TASK predicts that interstitial H near the interface of SiO2 on relaxed Si0.25Ge0.75(001) (5.7 Å into the amorphous SiO2 from interface 2, bonded to 1 O at charge +1, bonded to 1 Si at charge -1) (remark: one site in one model; shallow levels aren't counted; its depth differs with its charge) has a charge state stable throughout the band gap of Si0.25Ge0.75 of -1 e.